Calculated properties

With B2GP-PLYP-D3(BJ)//ωB97X-D3(BJ), we obtain for the gas-phase dissociative electron attachment e⁻ + SiMeF2 → SiMeF⁻ + F (remark: not checked against measurements) a thermochemical threshold energy at 0 K of 4.87 eV.

With r2SCAN ΔSCF on r2SCAN+rVV10 geometries, we obtain for a C atom (bonded to H and 2 C, and to Ti of the surface; one of 2 alike) of intact adsorbed thiophene on bare TiN(100) (coverage 0.86 per nm²) (remark: not checked against measurements) a core-level C 1s binding-energy shift (relative to C bonded to H and 2 C in gaseous thiophene, after adding the adsorbate-free surface's work function) of -3.13 eV, an initial-state part of the C 1s shift (relative to C bonded to H and 2 C in gaseous thiophene, after adding the adsorbate-free surface's work function) of -0.49 eV and a final-state (screening) part of the C 1s shift (relative to C bonded to H and 2 C in gaseous thiophene, after adding the adsorbate-free surface's work function) of -2.64 eV.

Calculations on the reaction O-H* + O-Si(OEt)3* → (O)2Si(OEt)2* + EtOH (later ligand exchange; following O-H* + Si(OEt)4 → O-Si(OEt)3* + EtOH; the grafted Si is bonded to one O of the surface) on amorphous SiO2 with 4.1×10¹⁴ OH/cm² (periodic surface cell, 1.45 nm²) with ωB97M-V//r2SCAN+rVV10 with a CCSD(T) cluster correction (remark: r2SCAN+rVV10 missed its lab check on barriers; one patch of a glass that a learned potential made) yield an activation barrier of 1.41 eV and a reverse barrier (from the adsorbed products) of 0.90 eV.

Calculations on an O dangling bond (backed by one Si) near the interface of amorphous SiO2 on monolayer MoS2 (0.5 Å into the a-SiO2 from interface 1) with HSE06+D3(BJ) (remark: one site in one model; includes a wider rearrangement of the stack; not converged with the cell's size; this method missed its lab check) yield an effective correlation energy U (charge 0) of -0.48 eV.